HfO2(-111) (monoclinic, hydroxylated, 2.3 terminal OH nm⁻² + 2.3 bridging OH nm⁻²), C atom (in C16H40N4Ta; bonded to 3 H and C; one of 9 alike) of reacted Ta(NtBu)(NEt2)3 (turned into C16H40N4Ta (with H from the slab, on O)), surface coverage 0.57 nm⁻² | HSE06 ΔSCF on r2SCAN+rVV10 geometries (remark: its lab check passed, but had no case like this; other products may be lower) | core-level C 1s binding energy (from the vacuum level of the adsorbate-free surface, calibrated to one measured line): 289.86 eV
amorphous indium zinc oxide with an atomic In:Zn ratio of 1:5, O atom (bonded to 2 In and 2 Zn at 1.90 to 2.24 Å), quenched structure 5, no defects | r2SCAN with semicore states (remark: such values missed their lab check; a learned potential made the glass) | quadrupole coupling C_Q of ¹⁷O: 2.65 MHz
ordered Hf0.5Zr0.5O2 (space group P-1, no. 2), Se on the O site, ordered alloy, 2i site coordinated by 1 Hf, 2 Zr and 1 O, mean distance 2.20 Å | G0W0@r2SCAN + r2SCAN relaxation energies (remark: an unsure finite-size correction; the host's gap may be too narrow; not converged with the cell's size; not checked against measurements) | transition level above valence band (+6/+4): 0.77 eV | transition level above valence band (+4/+2): 1.58 eV
*Mo(CH2CHCHCH2)3 → *Mo(CH2CHCHCH2)2(CH2CHCHCH) + *H on Mo(110) predosed with oxygen to 11.4 atoms nm⁻², periodic surface cell of 1.75 square nanometres | rev-vdW-DF2 (remark: the layer has a lower arrangement that the search missed; a lower path may have been missed) | C-H distance in the transition state (breaking bond): 1.51 Å | magnitude of the transition state's imaginary frequency (rigid slab): 1204 cm-1 | net Bader charge on the adsorbate in the transition state: -0.38 e | zero-point correction to the forward barrier: -0.18 eV
hydroxylated α-quartz SiO2(0001) (9.7 geminal silanols/nm²), etch step (*O)SiF3 + HCl(g) + NH3(g) → *OH + NH3(g) + SiClF3(g) (HCl breaking the last Si-O back bond, with NH3 as the proton's relay; once the site has reacted with 1 HF), lateral cell size: 1.44 nm² | HSE06-D3(BJ)//r2SCAN+rVV10 with a ωB97M-V cluster correction (remark: r2SCAN+rVV10 missed its lab check on barriers; a barrierless path may exist; a higher saddle may lie on the way; the saddle covers only a later part of the step; the saddle covers only part of the step) | reverse barrier (from the adsorbed products): 0.41 eV
Ru(CO)4 adsorbed on Ru/Si-terminated CsCl-type RuSi(110) precovered with 4.1 CO per nm², 0.97 nm² cell | rev-vdW-DF2 (remark: this method missed its lab check on clean surfaces; it may split as it lands) | adsorption energy (negative if bound): -3.11 eV | change in adsorption energy from the clean surface (positive if weaker): 0.23 eV
gaseous BF(OH), name: fluoro(hydroxo)boron | binary-encounter-Bethe (BEB) theory on G0W0 levels//ωB97X-D3(BJ) (remark: not checked against measurements) | electron energy at the peak of the ionization cross section: 97 eV
Cl-covered Si(100)-p(2×1) with all dimers doubly occupied (one Cl per dimer Si), F atom (in F5Ta; bonded to Ta; F-Ta 1.87 Å; one of 3 alike) of reacted TaF5 (turned into ClF5Ta (with Cl from the slab, on Si)), surface coverage 0.85 nm⁻² | r2SCAN on r2SCAN+rVV10 geometries (remark: other products may be lower) | Bader charge of F (ground state): -0.64 e | Bader charge of F (with the core hole, counting its charge): 0.05 e | adsorbate's gain of Bader electrons with the core hole (which overstates the charge transfer): 0.19
alpha-Al2O3 (space group R-3c), Hf on Al's site next to La on Al's site, in its lowest form at each charge | r2SCAN meta-GGA (remark: not checked against measurements) | lowest principal value of the elastic dipole (positive if it expands the crystal) (charge +1, Fermi level at the valence band top): 38.5 eV | middle principal value of the elastic dipole (positive if it expands the crystal) (charge +1, Fermi level at the valence band top): 49.9 eV | highest principal value of the elastic dipole (positive if it expands the crystal) (charge +1, Fermi level at the valence band top): 49.9 eV
monoclinic ZrO2(010) sandwiched between TiN(001) electrodes with an excess of 5.5 O atoms/nm², Ti atom (bonded to 5 N at 1.96 to 2.16 Å and 1 O at 2.16 Å; bonded to the added O; 2.2 Å into the electrode from the electrode's other outer plane) at O on N's site (4.3 Å into the electrode from the electrode's outer plane) in a stack | PBEsol ΔSCF on r2SCAN geometries (remark: atoms' shifts narrowly missed their lab check; one small model of the interface) | core-level Ti 2p3/2 binding energy (from the Fermi level, calibrated to one measured line): 455.73 eV | core-level Ti 2p binding-energy shift (relative to the mean line inside the electrode without the defect): 0.24 eV | initial-state part of the Ti 2p shift (relative to the mean line inside the electrode without the defect): 0.32 eV | final-state (screening) part of the Ti 2p shift (relative to the mean line inside the electrode without the defect): -0.08 eV
β-ZrF4(100) with one added ZrF4 unit, ligand transfer F* + SOCl2 → Cl* + SOFCl, which hands Cl to the added Zr atom (originally bonded to 6 F), in-plane supercell area: 1.54 nm2 | r2SCAN+rVV10 | Cl-Zr distance at the transition state (a bond that the reaction forms): 2.44 Å | S-F distance at the transition state (a bond that the reaction forms): 2.17 Å | S-Cl distance at the transition state (a bond that the reaction breaks): 3.16 Å | F-Zr distance at the transition state (a bond that the reaction breaks): 2.04 Å | lower bound on the transition state's imaginary frequency: 175 cm-1
tetragonal CuAl2 (space group I4/mcm, no. 140), random distribution of Co on the Cu sublattice, concentration 9% on the copper sublattice, 2.9 per 100 sites overall, frozen ions, orientationally averaged | PBEsol + Kubo-Greenwood | residual resistivity: 7.7 μΩ cm | residual resistivity per defect concentration: 2.7 μΩ cm per % of sites
fourth intermediate in the aqueous cleavage of the Si-Si bond of SiH(NH2)2-SiH3 (a cluster model of silicon-rich nitride) by HF, 3 further explicit waters, etchant at 1 mol/L, associative path; at this point: with the bond broken and a new group on the center | B3LYP-D4/C-PCM | Si-Si distance (bond to the leaving group): 4.913 Å
F migration along the hcp Ru (10-12)[1-210] symmetric tilt GB | DFT (PBEsol) (remark: the same calculation in r2SCAN missed its lab check) | activation energy including any defect formation (along [1-210]): 1.04 eV | activation energy including any defect formation (along [10-1-1]): 3.15 eV | activation energy in the easiest direction minus the bulk's: -0.88 eV | activation energy in the easiest direction minus the bulk's, plus the segregation energy: -2.06 eV
Ge(111) whose top-layer Ge atoms each carry one H, etch step (*Ge)GeI3 + I2(g) → *GeI + GeI4(g) (I2 breaking the last Ge-Ge back bond; once the site has reacted with 2 HI), in-plane supercell area: 1.25 nm2 | RPBE//r2SCAN+rVV10 (remark: not checked against measurements) | adsorption energy before reaction (negative if bound): -0.01 eV | reaction energy (from the separated reactants to the separated products): -1.51 eV
adsorbate-free Al (111) facet, O atom (bonded to 3 Al of the surface) of reacted CO2 (split into O (on Al) and CO (on Al)), surface coverage 0.91 nm⁻² | r2SCAN+rVV10 (remark: other products may be lower) | shortest bond length O-Al (to the surface): 1.83 Å | longest bond length O-Al (to the surface): 1.84 Å | height above the adsorbate-free surface's top heavy atom: 0.8 Å
monoclinic ZrO2, Sn on the Zr site, charge -1, spin 1/2, about C1 symmetry, nucleus: Zr with 7 O at 2.07 to 2.27 Å, 3.52 Å from the atom with the most spin | PBEsol on HSE06 geometries (remark: this charge is never the stable one; the isotropic part lacks core polarization) | axial ⁹¹Zr hyperfine coupling b (A∥ = a + 2b): 0.57 MHz
Al adatom on monolayer WSe2, biaxial tensile strain ε = 1.5%, single-adatom limit | r2SCAN+rVV10 | distance to the nearest Se atom (at the easiest hop's saddle): 2.76 Å | height above the clean surface's outermost atom (at the easiest hop's saddle): 2.17 Å | Bader charge (at the easiest hop's saddle): 0.62 e | magnitude of its Hirshfeld spin moment (at the easiest hop's saddle): 0.29 μB
Rh(111) (clean surface), ordered monolayer of the carboxylic acid C7H6O2 (R-COOH → RCOO* + ½ H2, R = phenyl), molecular coverage 4.6 nm⁻², 2 per periodic cell | rev-vdW-DF2 (remark: this kind of calculation missed its lab check; such tilts were far too large) | mean tilt of the tails from the surface normal: 1 degrees
bare (111)-oriented Ir, gain peak (mostly the scissor of CH2 bonded to two Ir) in the infrared difference spectrum (after less before, reacting groups only, field normal to the surface, 20 cm-1 line width) of the step Me* → CH2* + H* (earlier: Me is adsorbed alone), slab model with a cell area of 1.0 nm² | r2SCAN+rVV10 (remark: such values missed their lab check in r2SCAN+rVV10; other bonds also changed, which the equation doesn't show; the product may have lower forms) | harmonic wavenumber: 1387 cm-1
gaseous TiCl3(NSi2H6), name: trichloro(disilylamido)titanium | CCSD(T)//ωB97X-D3(BJ) (remark: not checked against measurements; the ion is at best metastable) | adiabatic ionization energy: 9.68 eV
entrance-channel complex of the gas-phase TaH3F2 + H2 → TaH4F + HF protolysis, multiplicity = 1 | PBE0-D3(BJ)//ωB97X-D3(BJ) (remark: not checked against measurements) | enthalpy at 298 K relative to the separated reactants: -4.9 kJ/mol
the transition state of the gas-phase addition Nb((CH3)3CN)(N(CH3)2)3 + BCl3 → Nb(BCl2NC(CH3)3)(N(CH3)2)3Cl, singlet path, step 2 of 2 | ωB97X-D3(BJ) | B-Cl distance (bond that the reaction breaks): 2.13 Å | B-Cl Mayer bond order (bond that the reaction breaks): 0.63 | Nb-Cl distance (bond that the reaction forms): 2.68 Å | Nb-Cl Mayer bond order (bond that the reaction forms): 0.60 | B-N distance (bond that the reaction forms): 1.45 Å | B-N Mayer bond order (bond that the reaction forms): 1.15
initially bare Cu2O(111), after replacing 4.8 O per nm² by 2 Cl each, reaction O(surface) + 2 HCl(g) → 2 Cl(surface) + H2O(g), 1.24 nm² cell | HSE06//r2SCAN+rVV10 (remark: not checked against measurements; a rebuilt layer, which a real surface needn't reach) | mean reaction energy (from zero up to this coverage): -2.33 eV | mean reaction energy (from 2.4 per nm² up to this coverage): -2.37 eV
perovskite cell of 8 SrTiO3 units with 4 of its strontium atoms replaced by barium, one quasi-random cell, (111) film at 0% biaxial strain, space group Cc, pseudocubic axes a ≤ b ≤ c, single domain at 0 K and fixed strain | DFT-LDA (remark: the same calculation in r2SCAN+rVV10 missed its lab check; for one orientation of the dopants; seems to include a switch that may be irreversible; the cell is polar, so this may be a frozen ferroelectric's response; omits the quantum motion that keeps real SrTiO3 non-polar) | permittivity between fields of ±1 MV/cm (normal to the film): 331 | polarization induced by 1 MV/cm (normal to the film, in the stiffer sense): 23.17 μC/cm² | energy density stored at 1 MV/cm (normal to the film, in the stiffer sense): 4.68 J/cm³
GaN, pair made of Zn on the Ga site and a missing Ga atom, -1 charge state, S = 3/2, symmetry close to C1 | r2SCAN on HSE06 geometries | net spin on all the Ga atoms: -0.05 electrons | net spin on all the N atoms: 3.03 electrons | net spin on all the Zn atoms: 0.01 electrons
Al(C2H5)2Cl* dissociation into Al(C2H5)Cl* and C2H5* on the Al/Ru-terminated RuAl(110) surface | RPBE//rev-vdW-DF2 (remark: this method puts whole depositions too far uphill) | reaction energy (each species adsorbed separately): -0.16 eV
adsorbed Ni monomer on the clean (001) surface of beta-Mo2N | RPBE (remark: the same calculation in r2SCAN+rVV10 missed its lab check on barriers) | hopping diffusion barrier in the easiest direction: 0.886 eV | hopping diffusion barrier in the second easiest direction: 0.899 eV
amorphous 2:1:2 indium-gallium-zinc oxide, In atom (bonded to 6 O; 3.28 Å from the defect) at interstitial H (charge +1; as a hydroxyl; nearest metals In at 2.5 Å, In at 2.5 Å, In at 2.7 Å, Zn at 3.0 Å and In at 3.3 Å) | LAK on r2SCAN geometries (remark: such values missed their lab check, which had only other elements; a learned potential made the glass) | quadrupole coupling C_Q of ¹¹⁵In: -143 MHz
Si vacancy near the interface of a HfO2/SiO2 stack on Si(110), 2.7 Å into the Si from interface 4, the lower (110) face of Si against SiO2, at a site bonded to 4 Si | TASK (remark: one site in one model; shallow levels aren't counted; a nearby site is lower; a lower state of another sort isn't counted) | stable charge with the Fermi level at the VBM of Si: 0.00 e | stable charge with the Fermi level at the CBM of Si: -1 e
adsorbate-free Cu (100) facet, surface Cu atom (bonded to 8 Cu, and to N of the adsorbate; 0.1 Å above the adsorbate-free surface's top heavy atom; one of 4 alike) beside adsorbed atomic N, surface coverage 0.99 nm⁻² | r2SCAN ΔSCF on r2SCAN+rVV10 geometries | core-level Cu 2p3/2 binding energy (from the Fermi level, calibrated to one measured line): 932.57 eV | core-level Cu 2p3/2 binding-energy shift (relative to the substrate's own line): -0.24 eV | initial-state part of the Cu 2p3/2 shift (relative to the substrate's own line): -0.11 eV | final-state (screening) part of the Cu 2p3/2 shift (relative to the substrate's own line): -0.13 eV
rutile TiO2, Os on the Ti site, M_tot = 1 μ_B at q = -1, M_tot = 0 μ_B at q = -2 | r2SCAN meta-GGA (remark: the spin is unsure; depends on the cell's size; such energies were too low in their lab check) | vertical photoionization energy (electron release from charge -2): 0.51 eV